DFT results

gas-phase abstraction from SiH2I2 by GeH3 to form SiH2I and GeH3I | PBE0-D3(BJ)//ωB97X-D3(BJ) (remark: the same calculation in ωB97M-V missed its lab check on activation energies; the saddle lies below the separated products) | enthalpy of the doublet transition state relative to the separated reactants at 298 K: 5.7 kJ mol⁻¹
a-InGaZnO (In:Ga:Zn = 1:3:6), O atom (bonded to 2 In and 2 Zn; 3.79 Å from the defect) at an O vacancy (charge +2; the missing O was bonded to 2 Ga and 1 Zn; nearest metals Ga at 1.8 Å, Zn at 1.9 Å, Ga at 2.7 Å, In at 3.1 Å and Zn at 3.1 Å) | LAK on r2SCAN geometries (remark: such values missed their lab check; a learned potential made the glass) | oxygen-17 quadrupolar coupling C_Q: 3.06 MHz